Simulation summary

Compound, System, Theory, Remark, Result
gaseous SnCl3(py), name: trichloro(pyridine)tin, ωB97M-V//ωB97X-D3(BJ), not checked against measurements, adiabatic ionization energy 6.38 eV
a-In-Ga-O (cation ratio In:Ga = 1:1), "O atom (neighbours Ga at 1.89 Å (which has 4 O), In at 2.08 Å (4 O), In at 2.18 Å (5 O); 2.12 Å from the defect) at an O vacancy (charge +2; the missing O was bonded to 2 In and 1 Ga; nearest metals In at 2.2 Å, In at 2.4 Å, Ga at 2.8 Å, Ga at 3.1 Å and Ga at 3.4 Å)", HSE06 ΔSCF on r2SCAN geometries, "not checked against measurements; a learned potential made the glass; includes a lasting rearrangement of the glass; without the cell's charged background, about 0.2 eV higher per unit of positive charge", core-level O 1s binding-energy shift (relative to its element's mean in the defect-free film) 0.52 eV
"Si(100)-(2×1), with one H on each dimer atom", -, PBEsol ΔSCF on r2SCAN+rVV10 geometries, -, "core-level Si 2p3/2 binding energy (interior line, about 4 Å deep, from the vacuum level, calibrated to one measured line) 103.99 eV"
MnOF⁻(g) → MnO⁻(g) + F(g), -, ωB97M-V//ωB97X-D3(BJ), not checked against measurements, dissociation energy at 0 K 5.72 eV